Calculated properties

Q: What does r²SCAN+rVV10 give for cubic NiIrSi(110) [F-43m, cubic] (slab thickness = 15.4 Å)?
A: The density of states within about 0.2 eV of the Fermi energy is 0.501 states/eV per atom.

Q: What does r²SCAN give for orthorhombic FeHfB4(010) [Cmmm, orthorhombic] (slab thickness = 9.0 Å)?
A: The density of states within about 0.2 eV of the Fermi energy is 0.293 states/eV per atom.

Q: What does r²SCAN give for the (110) surface of Mn5Fe2Ni3 [Cmmm] (6.9 Å film) (remark: doubtful: this method may have relaxed the cell to another structure than the given one)?
A: The density of states within about 0.2 eV of the Fermi energy is 0.444 states/eV per atom, the spin polarisation in the vicinity of the Fermi level is -16.92 % and the max. atomic spin moment m_s is 4.048 μB.

Q: What does HSE06 give for tetragonal Rh5Ta4Mg [P4/mmm, tetragonal]?
A: The density of states within about 0.2 eV of the Fermi energy is 0.645 states/eV per atom.

Q: What does r²SCAN give for a (100)-oriented slab of CuPtZr4 (with a thickness of about 10 Å)?
A: The density of states within about 0.2 eV of the Fermi energy is 1.084 states/eV per atom.

Task: estimate the PBEsol result for NiCuSn2 [P-3m1].
Answer: density of states within about 0.2 eV of the Fermi energy 0.396 states/eV per atom and average Fermi velocity 8.556 10⁵ m/s

Task: estimate the r²SCAN+SOC result for tetragonal Pt4Mo5 [I4/mmm, tetragonal].
Answer: density of states within about 0.2 eV of the Fermi energy 0.772 states/eV per atom

Q: What does HSE06 give for tetragonal Co2Fe6N(101) [I4/mmm, tetragonal] (slab thickness = 12.3 Å)?
A: The density of states within about 0.2 eV of the Fermi energy is 0.183 states/eV per atom, the spin polarisation in the vicinity of the Fermi level is 11.24 % and the max. atomic spin moment m_s is 3.213 μB.

Task: estimate the HSE06 result for tetragonal SnAuCu [I4/mmm, tetragonal].
Answer: density of states within about 0.2 eV of the Fermi energy 0.251 states/eV per atom

Q: What does HISS give for tetragonal W5Ta3 [P4/mmm, tetragonal]?
A: The density of states within about 0.2 eV of the Fermi energy is 0.400 states/eV per atom.

Q: What does HSE06 give for Ta3Mo [Imma]?
A: The density of states within about 0.2 eV of the Fermi energy is 0.832 states/eV per atom.

Task: estimate the r²SCAN result for tetragonal CoScC2(100) [P4/nmm, tetragonal] (slab thickness = 8.3 Å).
Answer: density of states within about 0.2 eV of the Fermi energy 0.287 states/eV per atom